Compound	Space group	Case	Functional	Remark	Result
the reaction ScCp3(g) + 63/5 Al(CH3)2Cl(g) → Al3Sc(s) + 33/10 AlCp(g) + 63/10 Al(CH3)Cl2(g) + 3/2 H2(g) + 87/5 CH3(g)	-	-	rev-vdW-DF2	this method missed its lab check, putting depositions too far uphill	electronic reaction energy ΔEr 36.90 eV; Gibbs free energy of reaction at 200 °C and 1 bar partial pressure of each gas 26.02 eV; Gibbs free energy of reaction at 300 °C and 1 bar partial pressure of each gas 24.15 eV; Gibbs free energy of reaction at 400 °C and 1 bar partial pressure of each gas 22.30 eV
cubic yttrium sesquioxide	#206	N(O), net magnetization 1 μB (q = 0), 0 μB (q = -1)	DD-r2SCAN	the host also self-traps holes; such barriers missed their lab check, and real ones can be far lower	non-radiative hole-capture barrier by Marcus theory, starting from charge state -1 1.05 eV